Simulation summary

DFT (PBE) gives the (100) surface plane of CdLaCsN₂ in Cmc2₁ (5.6 Å thick layer) a WF of 1.38 eV.

DFT (PBEsol) gives the (010) surface plane of ordered Ge₀.₅Si₀.₅O₂ in Cmmm (9.2 Å thick layer) a valence band maximum below the vacuum level of 7.56 eV.

DFT (r2SCAN) gives Pt₅Ni₃GeSi₇ in Pm a density of states within about 0.4 eV of the Fermi energy of 0.271 states/eV per atom and a ΔE_mix vs. Pm Ni₈GeSi₇ and Pm Pt₈GeSi₇ of -1.474 meV/atom.

r2SCAN+rVV10 predicts that a 2D sheet of orthorhombic chromium(II) iodide (1 monolayer) has an electron affinity (EA) of 4.34 eV.

MACE-MPA-0+D3(BJ) (machine-learned potential) predicts that Bi2TeSSe in Pm has an atomic volume of 29.4 Å^3/atom.

DFT (PBE) gives the (112̄0) surface plane of SiWN₂ in P3m1 (4.3 Å thick layer) an average nearest-neighbour interatomic distance of 1.845 Å, a slab thickness between the outermost nuclei of 3.292 Å and a smallest interatomic separation of 1.766 Å.

DFT (PBEsol) predicts that PbSO3 in Pnma has a formation energy of -1.38 eV per atom. As measured, it has a formation enthalpy of -657 kJ/mol (298.15 K).

PBE+D3(BJ) predicts that the (001) surface of CaBi2 in Cmcm (11.3 Å film) has a WF of 3.75 eV.